{"compound": "Si4C3Ge", "space_group": "Pm", "system": "(001) biaxial strain, ε = +1%", "method": "PET-MAD-S 1.6 (machine-learned potential)", "energy relative to the unstrained structure [meV atom⁻¹]": 2.998, "mean in-plane stress σ∥ (positive = tensile) [GPa]": 3.727}
{"compound": "Hf3ZrO8 (hafnium zirconium oxide)", "space_group": "Amm2", "system": "(100) biaxial strain, ε = -0.8%", "method": "PET-OMAD-S+D3(BJ) (machine-learned potential)", "energy relative to the unstrained structure [meV atom⁻¹]": 1.325, "mean in-plane stress σ∥ (positive = tensile) [GPa]": -2.589}
{"compound": "Pt6PbSb (platinum lead antimonide)", "space_group": "P4/mmm", "system": "uniaxial strain ∥ [110]: +1.5%, transverse dimensions constant", "method": "PET-OMat-S (machine-learned potential)", "energy relative to the unstrained structure [meV atom⁻¹]": 2.362, "uniaxial stress (+ tensile, − compressive) [GPa]": 2.768}
{"compound": "Cu2Sb-type manganese aluminum germanide", "system": "uniaxial strain ∥ [001]: -3%", "method": "PET-OMat-S (machine-learned potential)", "energy relative to the unstrained structure [meV atom⁻¹]": 9.086, "uniaxial stress (+ tensile, − compressive) [GPa]": -6.588}
{"compound": "boron nitride", "system": "two-dimensional structure, uniaxially strained by +1.2% along a shortest lattice vector", "method": "PBE", "energy relative to the unstrained structure [meV atom⁻¹]": 3.260, "in-plane uniaxial stress (+ tensile, − compressive) [N/m]": 3.208}
{"compound": "Mg2Cd4ZnHgTe8", "space_group": "Imm2", "system": "biaxially strained by +2% in the (001) plane, cell otherwise fixed", "method": "CHGNet 0.3.0 (machine-learned potential)", "energy relative to the unstrained structure [meV atom⁻¹]": 5.679, "mean in-plane stress σ∥ (positive = tensile) [GPa]": 1.262}
{"compound": "cristobalite-type boron arsenate", "system": "biaxially strained by +3% in the (001) plane, cell otherwise fixed", "method": "PBE+D3(BJ)", "energy relative to the unstrained structure [meV atom⁻¹]": 6.840, "mean in-plane stress σ∥ (positive = tensile) [GPa]": 3.012}
{"compound": "GaAlNP", "space_group": "Pmm2", "system": "+0.5% biaxial strain in the (010) plane", "method": "MACE-MPA-0 (machine-learned potential)", "energy relative to the unstrained structure [meV atom⁻¹]": 0.437, "mean in-plane stress σ∥ (positive = tensile) [GPa]": 0.917}
{"compound": "CdHgSSe", "space_group": "R3m", "system": "uniaxial strain ∥ [0001]: -1%", "method": "PBEsol", "energy relative to the unstrained structure [meV atom⁻¹]": 0.574, "uniaxial stress (+ tensile, − compressive) [GPa]": -0.608}
{"compound": "Mn2GeMoO7", "space_group": "Cm", "system": "-1% biaxial strain in the (001) plane", "method": "PET-OMat-S (machine-learned potential)", "energy relative to the unstrained structure [meV atom⁻¹]": 1.347, "mean in-plane stress σ∥ (positive = tensile) [GPa]": -1.513}
{"compound": "TiHfCN", "space_group": "P4/mmm", "system": "biaxially strained by -2.4% in the (100) plane, cell otherwise fixed", "method": "SevenNet-l3i5 (machine-learned potential)", "energy relative to the unstrained structure [meV atom⁻¹]": 29.14, "mean in-plane stress σ∥ (positive = tensile) [GPa]": -18.37}
{"compound": "hexagonal lanthanum(III) oxide", "system": "(0001) biaxial strain, ε = +3%", "method": "PET-OMat-S+D3(BJ) (machine-learned potential)", "energy relative to the unstrained structure [meV atom⁻¹]": 18.34, "mean in-plane stress σ∥ (positive = tensile) [GPa]": 5.880}
{"compound": "CdP2", "space_group": "I4122", "system": "+4.5% shear strain between [110] and [001]", "method": "PBEsol", "energy relative to the unstrained structure [meV atom⁻¹]": 5.768, "shear stress [GPa]": 1.880}
{"compound": "Al4HfZrC5", "space_group": "R3m", "system": "-3% biaxial strain in the (11-20) plane, other dimensions held", "method": "SevenNet-l3i5 (machine-learned potential)", "energy relative to the unstrained structure [meV atom⁻¹]": 30.28, "mean in-plane stress σ∥ (positive = tensile) [GPa]": -14.11}
{"compound": "K2CdSiSe4", "space_group": "I-4", "system": "uniaxial strain ∥ [110]: +1.5%, transverse dimensions constant", "method": "PET-OMAD-S (machine-learned potential)", "energy relative to the unstrained structure [meV atom⁻¹]": 0.708, "uniaxial stress (+ tensile, − compressive) [GPa]": 0.513}
{"compound": "intermetallic CoNiAl2", "space_group": "P4/mmm", "system": "(110) biaxial strain, ε = -3.6%", "method": "EAM (force field)", "energy relative to the unstrained structure [meV atom⁻¹]": -21.07, "mean in-plane stress σ∥ (positive = tensile) [GPa]": 5.410}
{"compound": "SnGeSi12", "space_group": "R3m", "system": "(0001) biaxial strain, ε = +1.5%", "method": "PET-MAD-S 1.6 (machine-learned potential)", "energy relative to the unstrained structure [meV atom⁻¹]": 5.431, "mean in-plane stress σ∥ (positive = tensile) [GPa]": 2.639}
{"compound": "W2TiVO8", "space_group": "Pmmm", "system": "+1.8% shear strain between [010] and [001]", "method": "PET-OMat-S (machine-learned potential)", "remark": "doubtful: it relaxed to a cell whose proportions differ from the given one's by over 8%", "energy relative to the unstrained structure [meV atom⁻¹]": 0.502, "shear stress [GPa]": 0.770}
{"compound": "zinc(II) selenide", "system": "(001) biaxial strain, ε = +3%", "method": "r2SCAN", "energy relative to the unstrained structure [meV atom⁻¹]": 9.128, "mean in-plane stress σ∥ (positive = tensile) [GPa]": 2.244}
{"compound": "Sn2GeSi", "space_group": "P3m1", "system": "biaxially strained by +1.5% in the (0001) plane, cell otherwise fixed", "method": "LDA", "energy relative to the unstrained structure [meV atom⁻¹]": 5.675, "mean in-plane stress σ∥ (positive = tensile) [GPa]": 2.184}
{"compound": "θ-aluminium oxide", "system": "(001) biaxial strain, ε = +4.5%", "method": "rigid-ion Morse (force field)", "energy relative to the unstrained structure [meV atom⁻¹]": 41.73, "mean in-plane stress σ∥ (positive = tensile) [GPa]": 16.58}
{"compound": "wurtzite silicon carbide", "system": "(0001) biaxial strain, ε = +1%", "method": "EDIP (force field)", "energy relative to the unstrained structure [meV atom⁻¹]": 3.253, "mean in-plane stress σ∥ (positive = tensile) [GPa]": 4.961}
{"compound": "SnSi2CGe2", "space_group": "P3m1", "system": "(0001) biaxial strain, ε = -2%", "method": "LDA", "energy relative to the unstrained structure [meV atom⁻¹]": 11.34, "mean in-plane stress σ∥ (positive = tensile) [GPa]": -5.038}
{"compound": "SnSi2Ge3", "space_group": "P3m1", "system": "-1% uniaxial strain along [1-100]", "method": "GFN1-xTB (tight binding)", "energy relative to the unstrained structure [meV atom⁻¹]": 0.641, "uniaxial stress (+ tensile, − compressive) [GPa]": -0.721}
{"compound": "tungsten disulphide", "space_group": "P63/mmc", "system": "uniaxial strain ∥ [11-20]: +2%", "method": "r2SCAN", "remark": "doubtful: it includes the strain energy of another functional's geometry", "energy relative to the unstrained structure [meV atom⁻¹]": 0.110}
{"compound": "silicon dioxide", "space_group": "C2", "system": "(001) biaxial strain, ε = +1%", "method": "PET-OMAD-S (machine-learned potential)", "energy relative to the unstrained structure [meV atom⁻¹]": 1.169, "mean in-plane stress σ∥ (positive = tensile) [GPa]": 1.106}
{"compound": "SnHfSiO6", "space_group": "P2", "system": "+1.5% uniaxial strain along [010]", "method": "PET-OMAD-S (machine-learned potential)", "energy relative to the unstrained structure [meV atom⁻¹]": 0.562, "uniaxial stress (+ tensile, − compressive) [GPa]": 0.596}
{"compound": "BaSrRuO4", "space_group": "I4mm", "system": "-1.5% biaxial strain in the (001) plane", "method": "SevenNet-0 (machine-learned potential)", "energy relative to the unstrained structure [meV atom⁻¹]": 3.030, "mean in-plane stress σ∥ (positive = tensile) [GPa]": -2.260}
{"compound": "ditungsten nitride", "space_group": "P-31m", "system": "biaxially strained by +2% in the (0001) plane, cell otherwise fixed", "method": "PBE", "energy relative to the unstrained structure [meV atom⁻¹]": 19.95, "mean in-plane stress σ∥ (positive = tensile) [GPa]": 12.50}
{"compound": "Ge9Si", "space_group": "R3m", "system": "+0.75% shear strain between [1-100] and [0001]", "method": "PET-OMat-S (machine-learned potential)", "energy relative to the unstrained structure [meV atom⁻¹]": 0.214, "shear stress [GPa]": 0.334}
{"compound": "HfMoP2 (hafnium molybdenum phosphide)", "space_group": "Imm2", "system": "uniaxial strain ∥ [100]: -3.6%", "method": "optB88-vdW", "remark": "doubtful: it includes the strain energy of another functional's geometry", "energy relative to the unstrained structure [meV atom⁻¹]": 17.28}
{"compound": "lead metastannate", "space_group": "I4/m", "system": "(001) biaxial strain, ε = -3%", "method": "PBEsol", "energy relative to the unstrained structure [meV atom⁻¹]": 5.916, "mean in-plane stress σ∥ (positive = tensile) [GPa]": -1.618}